Formula, Symmetry, Functional, Result
Ca5ScIn6, "Immm, no. 71", r²SCAN, n(Sc 3d) per atom summed over filled states 1.8; occupied Sc 3d band centre relative to EF -1.61 eV; n(In 5s) per atom summed over filled states 1.5; occupied In 5s band centre relative to EF -5.42 eV; n(In 5p) per atom summed over filled states 2.7; occupied In 5p band centre relative to EF -1.82 eV
Cu5Zn7In, Imm2, r²SCAN, n(In 5p) per atom summed over filled states 3.2; occupied In 5p band centre relative to EF -3.67 eV